{"compound": "Cu2TeSe3", "space_group": "Cc, no. 9", "method": "HSE06 hybrid DFT", "calculated smallest valence-to-conduction band separation at the same k-point [eV]": 1.72, "calculated band gap including spin-orbit coupling [eV]": 1.27, "calculated density [g/cm3]": 5.74, "energy above the convex hull of competing phases [meV/atom]": 7}
{"compound": "Ag2GaAlO4", "space_group": "P-3m1, no. 164", "method": "r2SCAN meta-GGA", "maximum directional lattice thermal conductivity at 300 K from the Boltzmann transport equation with r2SCAN [W/(m K)]": 28.24}